RPBE predicts that Zn substituting for Al at the Σ5 (310)[001] symmetric tilt grain boundary in θ-CuAl2 (1.1 solute atoms/nm²) (remark: not checked against measurements; may include another fault beside the boundary) has a segregation energy from the same sort of site in bulk CuAl2 (negative if bound) (most stable site) of -0.17 eV.